Simulation summary

We ran PBEsol on a (010)-oriented monoclinic Bi₂Sb₂Se₃Te₃ surface (space group #12) (slab thickness = 4.2 Å) and found that its electron affinity (EA) is 3.5 eV.
We ran PBE on a (001) slab of low cristobalite (O₂Si) (slab thickness = 8.9 Å) and found that its E_vac − E_VBM is 8.1 eV. In experiments on O2Si (amorphous), the ionisation energy is 9.4 eV.
We ran revPBE+D3(BJ) on substitutional magnesium on the zinc site in GeO₃Zn ilmenite (1 of 8 replaced) (remark: doubtful: it includes the strain energy of another functional's geometry) and found that its substitution energy is -3.0 eV.
We ran PBEsol on a neutral Ar interstitial in Cu2ZnGeTe4 (space group I-4) (under +0.8% of biaxial strain in the (001) plane, 40-atom cell) (remark: doubtful: a reported test of magnetic order or of stability may not show what is said of it) and found that its maximum host-atom displacement is 1.444 Å.
When a nanosheet of monoclinic BiSbSnTe₄ (space group #11) (1L) is calculated with rev-vdW-DF2, the E_vac − E_VBM is 5.2 eV.
When orthorhombic MoSTe₃W (space group #26) is calculated with HSE06@PBE, the calculated band gap E_g is 1.0 eV.
We ran r2SCAN on a (001) film of VNi2 (about 8 Å thick, with Ag for the outermost Ni) and found that its work function is 4.4 eV.
When orthorhombic Ag₂F₅Na₃ (space group #71) is calculated with PBE, the average electron effective mass is 0.50 m₀.
We ran PBEsol on the (001) surface of BaLa2ZrO6 (space group P21/c) (6.0 Å film) and found that its E_vac − E_VBM is 4.8 eV.
We ran MACE-MPA-0 (machine-learned potential) on the (010) surface of TaNbP2 (space group Pmm2) (5.0 Å film) and found that its surface formation energy is 2.4 J m⁻².
We ran PBE on a (010)-oriented orthorhombic GeSnV surface (space group #43) (slab thickness = 6.7 Å) (remark: doubtful) and found that its work function is 4.2 eV.
When BN (space group F-43m) is calculated with GW (G0W0@PBE), the calculated band gap E_g is 6.0 eV. Measurements on it find a band gap of 6.4 eV (cubic).